formula	case	method	remark	result
surface step CH2* + O* → CH* + OH* on the (10-11) face of ruthenium	-	RPBE//rev-vdW-DF2	not checked against measurements	ΔE_rxn (species adsorbed separately) -0.24 eV
AlH(CH3)F(ads) → Al(CH3)F(ads) + H(ads) on IrAl(110) with mixed Al/Ir termination	-	RPBE//rev-vdW-DF2	this method puts whole depositions too far uphill; a bond is so stretched that an adsorbate may be little more than its pieces	ΔE_rxn (species adsorbed separately) 0.06 eV
the reaction NH3* + I* → NH2* + HI* on Si-terminated NbSi2(10-12)	-	RPBE//rev-vdW-DF2	not checked against measurements	ΔE_rxn (species adsorbed separately) 0.98 eV
SiClN(CH3)2* → N(CH3)2* + SiCl* on Si-terminated tetragonal WSi2(112)	-	r2SCAN+rVV10//rev-vdW-DF2	not checked against measurements	ΔE_rxn (species adsorbed separately) 0.01 eV
the reaction SiCl2OH* → SiClOH* + Cl* on Mo/Si-terminated tetragonal MoSi2(110)	-	rev-vdW-DF2	not checked against measurements	ΔE_rxn (species adsorbed separately) -0.05 eV
(3 NH2 + 1 NH3) per 4 top Al atoms on AlN(0001)	reaction N-H* + hexyne → N-(hexyne·H)* (hexyne = 3-hexyne), 1.00 nm² cell	optB88-vdW//r2SCAN+rVV10	not checked against measurements; the polar slab has an unscreened field	ΔE_r for forming the adsorbed products from the non-interacting reactants, with the surface annealed -0.42 eV
Al(CH3)3Cl(ads) → Al(CH3)3(ads) + Cl(ads) on CoAl(110) with mixed Al/Co termination	-	RPBE//rev-vdW-DF2	this method puts whole depositions too far uphill	ΔE_rxn (species adsorbed separately) -0.31 eV
dissociation step *N2 → 2 *N on the (110) facet of CoSi2 terminated by both Co and Si	-	RPBE//rev-vdW-DF2	not checked against measurements	ΔE_rxn (species adsorbed separately) 0.55 eV
amorphous HfO2 surface bearing 6.7 OH groups per nm²	reaction Ru(tmm)(CO)3 → Ru(tmm)(CO)2* + CO (Ru(tmm)(CO)3 = tricarbonyl(trimethylenemethane)ruthenium) at a full inhibitor layer of (dimethylamino)trimethylsilane (bound by SiMe3(NMe2) + H* → SiC3H9* + C2H7N; 2.5 per nm²), 1.19 nm² cell	rev-vdW-DF2//r2SCAN+rVV10	not checked against measurements; one patch of a glass that a learned potential made; the separated products may be too high	ΔE_r for non-interacting reactants going to non-interacting products 1.98 eV
TiN (100), bare	reaction [C4H10N]* + Ru(tmm)(CO)3 → [C4H10N]Ru(tmm)(CO)2* + CO (Ru(tmm)(CO)3 = tricarbonyl(trimethylenemethane)ruthenium) at a full inhibitor layer of butylamine (bound by BuNH2 → C4H10N* + ½ H2; 5.6 per nm²), less one molecule per cell,, 1.78 nm² cell	rev-vdW-DF2//r2SCAN+rVV10	not checked against measurements; the separated products may be too high	ΔE_r for non-interacting reactants going to non-interacting products 1.69 eV
clean iridium (111) surface	reaction MoF6 → MoF5* + F* (dissociative adsorption), 1.02 nm² cell	r2SCAN+rVV10	not checked against measurements; other bonds change too	reaction energy with the separated reactants as the zero of energy, to the product -0.76 eV
amorphous SiO2 surface bearing 4.1 OH groups per nm²	reaction [C5H9O2]* + HfCp(NMe2)3 → NMe2* + [C5H9O2]Hf(C5H5)(NMe2)2 (HfCp(NMe2)3 = (cyclopentadienyl)tris(dimethylamido)hafnium) at a full inhibitor layer of pivalic acid (bound by tBuCOOH + OH* → C5H9O2* + H2O; 2.8 per nm²), 1.45 nm² cell	ωB97M-V//r2SCAN+rVV10	not checked against measurements; one patch of a glass that a learned potential made; the slab has a lower form	reaction energy from the separated reactants to the adsorbed products -1.39 eV; ΔE_r for non-interacting reactants going to non-interacting products -0.89 eV